Relaxed structures from a DFT study of Bi at the coincidence interface of Cu(111) with Al-terminated wurtzite AlN(0001)

They can include metastable forms and reference structures, such as a clean host or a free molecule. Learned potentials proposed many of the starting structures, and made any amorphous part.

A slab (Al36BiCu90N36), relaxed in r2SCAN with the first 31 atoms held:
163
Lattice="8.849 2.1896 0 -6.3207 6.5687 0 0 0 35.53" pbc="T T F"
Al -0.415 1.694 14.159
Al 2.531 2.423 14.184
Al 5.483 3.157 14.184
Al -2.521 3.886 14.184
Al 0.422 4.619 14.184
Al 3.371 5.346 14.184
Al -4.636 6.073 14.159
Al -1.685 6.801 14.184
Al 1.267 7.539 14.159
N 2.531 8.751 14.692
N -2.099 2.185 14.769
N 0.847 2.913 14.765
N 3.795 3.642 14.85
N 1.684 5.836 14.769
N 4.637 6.56 14.765
N -3.369 7.286 14.769
N -0.42 8.023 14.765
N -1.261 5.102 14.871
Cu 2.531 8.751 16.649
Cu 6.308 2.038 16.653
Cu -1.423 2.163 16.673
Cu 3.805 2.225 16.668
Cu 1.149 2.268 16.653
Cu -0.071 4.347 16.747
Cu 2.562 4.343 16.668
Cu -2.511 4.448 16.747
Cu 5.018 4.36 16.668
Cu 1.365 6.431 16.673
Cu -1.203 6.511 16.747
Cu 3.928 6.621 16.653
Cu -3.726 6.712 16.673
Al 0.844 2.912 6.503
Al 3.795 3.643 6.501
Al -1.261 5.102 6.5
Al 4.637 6.563 6.503
Al -0.416 8.021 6.503
Al 2.531 8.75 6.512
Al 6.747 4.372 6.875
Al 1.687 5.833 6.878
Al -3.37 7.29 6.875
N -0.398 1.691 7.234
N 2.526 2.446 7.228
N 5.466 3.141 7.227
N -2.531 3.906 7.227
N 0.409 4.601 7.23
N 3.393 5.34 7.23
N -4.648 6.059 7.236
N -1.663 6.799 7.228
N 1.261 7.555 7.238
Al -0.396 1.69 9.164
Al 2.526 2.448 9.155
Al 5.464 3.14 9.155
Al -2.532 3.908 9.155
Al 0.408 4.598 9.157
Al 3.396 5.338 9.157
Al -4.649 6.058 9.165
Al -1.66 6.799 9.155
Al 1.26 7.557 9.167
N 6.742 4.374 9.714
N 1.688 5.829 9.716
N -3.366 7.293 9.715
N 0.849 2.914 9.765
N 3.795 3.642 9.761
N -1.261 5.102 9.761
N 4.638 6.558 9.766
N -0.422 8.023 9.765
N 2.531 8.751 9.763
Al 0.849 2.914 11.678
Al 3.795 3.642 11.669
Al 6.743 4.375 11.657
Al -1.262 5.102 11.669
Al 1.686 5.829 11.658
Al 4.638 6.558 11.678
Al -3.365 7.291 11.658
Al -0.422 8.023 11.678
Al 2.531 8.751 11.677
N -0.423 1.702 12.237
N -4.625 6.076 12.238
N 1.264 7.528 12.237
N 2.539 2.424 12.262
N 5.478 3.163 12.262
N -2.521 3.887 12.264
N 0.421 4.618 12.264
N 3.369 5.339 12.262
N -1.684 6.801 12.264
Cu -0.021 1.449 18.684
Cu 5.038 1.442 18.73
Cu 2.499 1.491 18.714
Cu 3.794 3.64 18.739
Cu 6.304 3.593 18.714
Cu 1.269 3.662 18.729
Cu 2.581 5.836 18.714
Cu 5.077 5.816 18.73
Cu -5.044 5.85 18.686
Cu 1.28 7.999 18.685
Cu -1.272 3.617 18.766
Cu 0.028 5.832 18.766
Cu -2.541 5.85 18.767
Cu 1.261 0.714 20.782
Cu -2.528 2.891 20.806
Cu 0.007 2.899 20.797
Cu 2.526 2.91 20.804
Cu 5.053 2.899 20.804
Cu 7.588 2.899 20.781
Cu -3.797 5.091 20.797
Cu -1.262 5.093 20.81
Cu 1.277 5.098 20.805
Cu 3.8 5.094 20.804
Cu -2.537 7.291 20.806
Cu 0.001 7.29 20.796
Cu 2.532 7.286 20.781
Cu 2.525 8.739 22.85
Cu -1.263 2.167 22.858
Cu 1.264 2.166 22.86
Cu 3.783 2.169 22.87
Cu 6.32 2.173 22.861
Cu -2.534 4.358 22.858
Cu 0.001 4.357 22.858
Cu 2.53 4.365 22.869
Cu 5.058 4.354 22.868
Cu -3.8 6.546 22.859
Cu 3.786 6.549 22.86
Cu -1.266 6.552 22.859
Cu 1.263 6.555 22.858
Cu -0.003 1.435 24.927
Cu 2.517 1.432 24.933
Cu 5.049 1.437 24.92
Cu -1.269 3.629 24.919
Cu 1.26 3.63 24.92
Cu 3.788 3.627 24.931
Cu 6.324 3.627 24.935
Cu -5.067 5.817 24.927
Cu -2.534 5.817 24.918
Cu -0.007 5.818 24.918
Cu 2.52 5.825 24.936
Cu 5.052 5.817 24.921
Cu 1.26 8.01 24.927
Cu 1.236 0.692 27.007
Cu -2.535 2.889 26.978
Cu -0.011 2.889 26.973
Cu 2.514 2.886 26.975
Cu 5.056 2.889 26.974
Cu 7.595 2.881 27.007
Cu -3.804 5.085 26.974
Cu -1.273 5.083 26.969
Cu 1.257 5.085 26.977
Cu 3.782 5.088 26.974
Cu -2.542 7.271 26.977
Cu -0.005 7.271 26.974
Cu 2.52 7.293 27.009
Cu -1.287 2.188 29.026
Cu 1.271 2.188 29.027
Cu 3.788 2.164 29.007
Cu 6.279 2.159 29.025
Cu -2.53 4.346 29.006
Cu 2.52 4.343 29.008
Cu -0.01 4.357 29.006
Cu 5.041 4.35 29.008
Cu -3.771 6.537 29.026
Cu -1.281 6.534 29.006
Cu 1.237 6.512 29.027
Cu 3.801 6.508 29.026
Bi 2.52 8.726 30.032

A slab (Al36BiCu90N36, net moment 0.9 μB), relaxed in r2SCAN with the first 31 atoms held:
163
Lattice="8.849 2.1896 0 -6.3207 6.5687 0 0 0 35.53" pbc="T T F"
Al -0.415 1.694 14.159
Al 2.531 2.423 14.184
Al 5.483 3.157 14.184
Al -2.521 3.886 14.184
Al 0.422 4.619 14.184
Al 3.371 5.346 14.184
Al -4.636 6.073 14.159
Al -1.685 6.801 14.184
Al 1.267 7.539 14.159
N 2.531 8.751 14.692
N -2.099 2.185 14.769
N 0.847 2.913 14.765
N 3.795 3.642 14.85
N 1.684 5.836 14.769
N 4.637 6.56 14.765
N -3.369 7.286 14.769
N -0.42 8.023 14.765
N -1.261 5.102 14.871
Cu 2.531 8.751 16.649
Cu 6.308 2.038 16.653
Cu -1.423 2.163 16.673
Cu 3.805 2.225 16.668
Cu 1.149 2.268 16.653
Cu -0.071 4.347 16.747
Cu 2.562 4.343 16.668
Cu -2.511 4.448 16.747
Cu 5.018 4.36 16.668
Cu 1.365 6.431 16.673
Cu -1.203 6.511 16.747
Cu 3.928 6.621 16.653
Cu -3.726 6.712 16.673
Bi -0.426 1.685 4.231
Al 0.742 2.816 6.513
Al -4.149 4.434 6.501
Al -0.442 7.998 6.529
Al -0.014 0.126 6.563
Al -1.973 2.163 6.557
Al -1.336 5.133 6.599
Al -3.343 7.217 6.608
Al 3.816 3.625 6.931
Al 1.669 5.857 6.932
N 2.509 2.4 7.136
N 0.395 4.596 7.136
N 5.529 3.157 7.184
N -2.524 3.851 7.224
N 3.398 5.371 7.156
N -4.668 6.08 7.23
N 1.268 7.585 7.191
N -1.671 6.818 7.319
N -0.41 1.708 7.467
Al 2.496 2.397 9.124
Al 5.531 3.154 9.138
Al -2.523 3.871 9.132
Al 0.393 4.582 9.123
Al -4.647 6.079 9.14
Al 1.264 7.586 9.146
Al 3.402 5.375 9.158
Al -1.68 6.81 9.194
Al -0.418 1.699 9.273
N 3.798 3.633 9.648
N -4.2 4.38 9.747
N 1.678 5.833 9.651
N 5.907 1.464 9.767
N 0.868 2.934 9.788
N 6.724 4.382 9.804
N -1.263 5.091 9.75
N -3.378 7.293 9.753
N 2.538 8.735 9.802
Al 3.797 3.636 11.63
Al 1.68 5.831 11.639
Al 0.858 2.923 11.689
Al -4.205 4.375 11.666
Al 6.735 4.38 11.694
Al -1.262 5.097 11.663
Al -3.37 7.291 11.67
Al -0.419 8.027 11.679
Al 2.536 8.742 11.693
N -0.417 1.703 12.243
N 3.368 5.335 12.226
N 1.262 7.521 12.241
N 2.548 2.432 12.26
N 5.464 3.161 12.265
N -2.524 3.896 12.278
N 0.422 4.626 12.262
N -4.622 6.071 12.252
N -1.681 6.799 12.258
Cu 5.04 1.444 18.731
Cu -0.021 1.451 18.685
Cu 2.498 1.49 18.714
Cu 3.794 3.642 18.737
Cu 6.307 3.594 18.713
Cu 1.269 3.663 18.73
Cu 2.58 5.84 18.714
Cu 5.077 5.818 18.731
Cu -5.041 5.851 18.685
Cu 1.278 8 18.685
Cu -1.273 3.618 18.765
Cu 0.028 5.833 18.765
Cu -2.539 5.852 18.766
Cu 1.258 0.716 20.783
Cu -2.53 2.893 20.805
Cu 0.004 2.901 20.798
Cu 2.525 2.91 20.803
Cu 5.053 2.902 20.802
Cu 7.587 2.899 20.782
Cu -3.797 5.093 20.798
Cu -1.264 5.095 20.809
Cu 1.276 5.1 20.805
Cu 3.797 5.096 20.803
Cu -2.539 7.293 20.805
Cu 0.001 7.29 20.797
Cu 2.533 7.289 20.782
Cu -1.266 2.168 22.856
Cu 1.259 2.171 22.859
Cu 3.786 2.174 22.867
Cu 6.319 2.173 22.859
Cu -2.533 4.359 22.86
Cu -0.001 4.362 22.859
Cu 2.527 4.364 22.867
Cu 5.053 4.36 22.867
Cu -3.803 6.552 22.857
Cu -1.27 6.553 22.86
Cu 1.263 6.557 22.857
Cu 3.788 6.554 22.86
Cu 2.524 8.743 22.857
Cu -0.008 1.44 24.931
Cu 2.513 1.439 24.923
Cu 5.048 1.442 24.922
Cu -1.269 3.631 24.917
Cu 1.255 3.633 24.923
Cu 3.785 3.632 24.929
Cu 6.32 3.629 24.924
Cu -5.068 5.824 24.931
Cu -2.54 5.821 24.916
Cu -0.008 5.826 24.916
Cu 2.521 5.83 24.925
Cu 5.05 5.823 24.924
Cu 1.259 8.014 24.931
Cu 1.232 0.696 27.016
Cu -2.539 2.893 26.968
Cu -0.01 2.889 26.979
Cu 2.518 2.893 26.974
Cu 5.048 2.9 26.974
Cu 7.594 2.885 27.017
Cu -3.813 5.09 26.979
Cu -1.276 5.087 26.965
Cu 1.255 5.089 26.967
Cu 3.776 5.087 26.974
Cu -2.544 7.277 26.967
Cu -0.005 7.282 26.979
Cu 2.517 7.299 27.017
Cu -1.287 2.19 28.99
Cu 1.263 2.188 28.993
Cu 3.772 2.166 29.02
Cu 6.285 2.167 28.993
Cu 5.049 4.349 29.02
Cu -2.543 4.363 29.017
Cu -0.016 4.351 29.017
Cu 2.52 4.363 29.021
Cu -3.78 6.544 28.99
Cu -1.269 6.546 29.017
Cu 1.238 6.524 28.99
Cu 3.793 6.525 28.993
